Calculated properties

| formula | system | theory | remark | result |
|---|---|---|---|---|
| amorphous InZnO_x (In/Zn = 5/1) | O atom (neighbours Zn at 2.06 Å (which has 5 O), In at 2.15 Å (5 O), In at 2.24 Å (6 O), In at 2.40 Å (5 O); 3.84 Å from the defect) at an O vacancy (charge 0; the missing O was bonded to 4 In; nearest metals In at 1.8 Å, In at 2.0 Å, In at 2.8 Å, In at 2.8 Å and In at 3.7 Å), 1 eV broadening, energy scale calibrated to ZnO's measured peak | r2SCAN with half a core hole | not checked against measurements; a learned potential made the glass; the structure isn't a minimum in HSE06; it may ionize in a larger cell; includes a lasting rearrangement of the glass | absolute height of the 1st of 3 peaks in the oxygen K-edge absorption spectrum 0.90 Mb; O K-edge absorption cross section at the 2nd of 3 peaks 1.03 Mb; oxygen K-edge X-ray absorption cross section at peak 3 of 3 0.95 Mb |
| amorphous InGaZnO4 of low density (4.75 g/cm³) | O atom (of a hydroxyl; neighbours Ga at 1.81 Å (which has 4 O), Zn at 1.98 Å (4 O); H at 0.966 Å; 0.97 Å from the defect) at interstitial H (charge +1; as a hydroxyl; nearest metals Ga at 2.4 Å, Zn at 2.6 Å, Ga at 3.2 Å, In at 3.2 Å and Ga at 3.4 Å), 1 eV broadening, energy scale calibrated to ZnO's measured peak | LAK with a full core hole on r2SCAN geometries | not checked against measurements; a learned potential made the glass; includes a lasting rearrangement of the glass | absolute height of the 1st of 3 peaks in the oxygen K-edge absorption spectrum 1.27 Mb; O K-edge absorption cross section at the 2nd of 3 peaks 1.27 Mb; oxygen K-edge X-ray absorption cross section at peak 3 of 3 0.55 Mb |
| amorphous InGaO_x (In/Ga = 2/1) | O atom (neighbours Ga at 1.95 Å (which has 5 O), In at 2.13 Å (6 O), In at 2.16 Å (6 O), In at 2.22 Å (6 O)), defect-free, quenched sample 7, 1 eV broadening, energy scale calibrated to ZnO's measured peak | LAK with a full core hole on r2SCAN geometries | not checked against measurements; a learned potential made the glass | absolute height of the 1st of 3 peaks in the oxygen K-edge absorption spectrum 0.94 Mb; O K-edge absorption cross section at the 2nd of 3 peaks 0.71 Mb; oxygen K-edge X-ray absorption cross section at peak 3 of 3 0.78 Mb |
| amorphous GaZnO_x (Ga/Zn = 1/5) | O atom (of a hydroxyl; neighbours Ga at 1.93 Å (which has 4 O), Zn at 2.13 Å (4 O), Zn at 2.19 Å (4 O); H at 0.993 Å; 0.99 Å from the defect) at interstitial H (charge +1; as a hydroxyl; nearest metals Zn at 2.4 Å, Ga at 2.5 Å, Zn at 2.6 Å, Ga at 2.6 Å and Zn at 2.8 Å), 1 eV broadening, energy scale calibrated to ZnO's measured peak | r2SCAN with half a core hole | not checked against measurements; a learned potential made the glass | O K-edge XANES peak cross-section (only peak) 1.66 Mb |
| amorphous GaZnO_x (Ga/Zn = 5/1) | O atom (neighbours Ga at 1.85 Å (which has 5 O), Ga at 1.87 Å (4 O), Ga at 2.06 Å (5 O)), defect-free, quenched sample 4, 1 eV broadening, energy scale calibrated to ZnO's measured peak | LAK with a full core hole on r2SCAN geometries | not checked against measurements; a learned potential made the glass | absolute height of the 1st of 3 peaks in the oxygen K-edge absorption spectrum 1.13 Mb; O K-edge absorption cross section at the 2nd of 3 peaks 0.77 Mb; oxygen K-edge X-ray absorption cross section at peak 3 of 3 0.51 Mb |
| a-In–Ga–Zn–O with cation ratio In:Ga:Zn = 3:1:2 | O atom (neighbours Zn at 1.89 Å (which has 4 O), Zn at 1.97 Å (4 O), In at 2.35 Å (6 O), In at 2.40 Å (6 O)), defect-free, quenched sample 7, 1 eV broadening, energy scale calibrated to ZnO's measured peak | r2SCAN with a full core hole | not checked against measurements; a learned potential made the glass | absolute height of the 1st of 2 peaks in the oxygen K-edge absorption spectrum 0.85 Mb; O K-edge absorption cross section at the 2nd of 2 peaks 0.90 Mb |
| a-In–Ga–Zn–O with cation ratio In:Ga:Zn = 1:1:2 | O atom (neighbours Ga at 1.89 Å (which has 4 O), Zn at 2.01 Å (4 O), Zn at 2.03 Å (5 O), In at 2.12 Å (6 O)), defect-free, quenched sample 6, 1 eV broadening, energy scale calibrated to ZnO's measured peak | r2SCAN with half a core hole | not checked against measurements; a learned potential made the glass | O K-edge XANES peak cross-section (only peak) 1.25 Mb |
| amorphous Ga-Zn oxide (Ga:Zn = 1:2) | O atom (neighbours Ga at 1.84 Å (which has 4 O), Zn at 2.03 Å (5 O), Zn at 2.04 Å (5 O), Zn at 2.04 Å (4 O)), defect-free, quenched sample 1, 1 eV broadening, energy scale calibrated to ZnO's measured peak | r2SCAN with a full core hole | not checked against measurements; a learned potential made the glass | absolute height of the 1st of 2 peaks in the oxygen K-edge absorption spectrum 1.04 Mb; O K-edge absorption cross section at the 2nd of 2 peaks 0.61 Mb |
| a-In–Ga–Zn–O with cation ratio In:Ga:Zn = 2:3:1 | O atom (neighbours Ga at 1.90 Å (which has 6 O), Ga at 1.93 Å (5 O), In at 2.10 Å (6 O)), defect-free, quenched sample 2, 1 eV broadening, energy scale calibrated to ZnO's measured peak | LAK with a full core hole on r2SCAN geometries | not checked against measurements; a learned potential made the glass | absolute height of the 1st of 3 peaks in the oxygen K-edge absorption spectrum 0.96 Mb; O K-edge absorption cross section at the 2nd of 3 peaks 0.80 Mb; oxygen K-edge X-ray absorption cross section at peak 3 of 3 0.87 Mb |
| a-In–Ga–Zn–O with cation ratio In:Ga:Zn = 10:1:1 | O atom (neighbours Zn at 1.91 Å (which has 4 O), In at 2.13 Å (6 O), In at 2.21 Å (5 O), In at 2.50 Å (6 O)), defect-free, quenched sample 7, 1 eV broadening, energy scale calibrated to ZnO's measured peak | r2SCAN with a full core hole | not checked against measurements; a learned potential made the glass | absolute height of the 1st of 2 peaks in the oxygen K-edge absorption spectrum 0.87 Mb; O K-edge absorption cross section at the 2nd of 2 peaks 0.75 Mb |
| a-In–Ga–Zn–O with cation ratio In:Ga:Zn = 1:3:2 | mean spectrum of 8 random O atoms, defect-free, quenched sample 5, 1 eV broadening, energy scale calibrated to ZnO's measured peak | r2SCAN with half a core hole | not checked against measurements; a learned potential made the glass | absolute height of the 1st of 2 peaks in the oxygen K-edge absorption spectrum 1.01 Mb; O K-edge absorption cross section at the 2nd of 2 peaks 1.07 Mb |
| a-In–Ga–Zn–O with cation ratio In:Ga:Zn = 4:1:1 | O atom (neighbours Zn at 1.95 Å (which has 4 O), Zn at 1.99 Å (4 O), In at 2.07 Å (5 O), In at 2.20 Å (6 O)), defect-free, quenched sample 6, 1 eV broadening, energy scale calibrated to ZnO's measured peak | LAK with a full core hole on r2SCAN geometries | not checked against measurements; a learned potential made the glass | absolute height of the 1st of 2 peaks in the oxygen K-edge absorption spectrum 1.26 Mb; O K-edge absorption cross section at the 2nd of 2 peaks 0.68 Mb |
| a-In–Ga–Zn–O with cation ratio In:Ga:Zn = 1:2:1 | O atom (neighbours Ga at 1.79 Å (which has 3 O), Ga at 1.87 Å (4 O), Zn at 2.01 Å (4 O); 3.62 Å from the defect) at an O vacancy (charge +2; the missing O was bonded to 1 In, 1 Ga and 1 Zn; nearest metals In at 2.1 Å, Zn at 2.3 Å, Ga at 2.6 Å, Ga at 3.7 Å and Ga at 3.9 Å), 1 eV broadening, energy scale calibrated to ZnO's measured peak | r2SCAN with half a core hole | not checked against measurements; a learned potential made the glass | absolute height of the 1st of 4 peaks in the oxygen K-edge absorption spectrum 0.97 Mb; O K-edge absorption cross section at the 2nd of 4 peaks 0.99 Mb; oxygen K-edge X-ray absorption cross section at peak 3 of 4 1.04 Mb; O K-edge absorption cross section at the 4th of 4 peaks 0.71 Mb |
| amorphous In-Ga oxide (In:Ga = 1:1) | O atom (neighbours In at 2.07 Å (which has 6 O), In at 2.08 Å (6 O), In at 2.11 Å (6 O)), defect-free, quenched sample 7, 1 eV broadening, energy scale calibrated to ZnO's measured peak | LAK with a full core hole on r2SCAN geometries | not checked against measurements; a learned potential made the glass | absolute height of the 1st of 2 peaks in the oxygen K-edge absorption spectrum 0.71 Mb; O K-edge absorption cross section at the 2nd of 2 peaks 0.88 Mb |
| amorphous InGaO_x (In/Ga = 1/2) | O atom (neighbours Ga at 1.83 Å (which has 4 O), In at 2.06 Å (5 O), In at 2.15 Å (5 O)), defect-free, quenched sample 5, 1 eV broadening, energy scale calibrated to ZnO's measured peak | LAK with a full core hole on r2SCAN geometries | not checked against measurements; a learned potential made the glass | absolute height of the 1st of 3 peaks in the oxygen K-edge absorption spectrum 1.20 Mb; O K-edge absorption cross section at the 2nd of 3 peaks 0.84 Mb; oxygen K-edge X-ray absorption cross section at peak 3 of 3 0.42 Mb |
| amorphous InZnO_x (In/Zn = 1/5) | O atom (neighbours Zn at 1.88 Å (which has 4 O), Zn at 1.93 Å (4 O), In at 2.07 Å (5 O); 3.32 Å from the defect) at an O vacancy (charge 0; the missing O was bonded to 3 In; nearest metals In at 1.8 Å, In at 1.9 Å, In at 2.3 Å, Zn at 3.1 Å and Zn at 3.2 Å), 1 eV broadening, energy scale calibrated to ZnO's measured peak | r2SCAN with half a core hole | not checked against measurements; a learned potential made the glass | absolute height of the 1st of 5 peaks in the oxygen K-edge absorption spectrum 0.57 Mb; O K-edge absorption cross section at the 2nd of 5 peaks 0.86 Mb; oxygen K-edge X-ray absorption cross section at peak 3 of 5 0.86 Mb; O K-edge absorption cross section at the 4th of 5 peaks 0.68 Mb; O K-edge absorption cross section at the 5th of 5 peaks 0.53 Mb |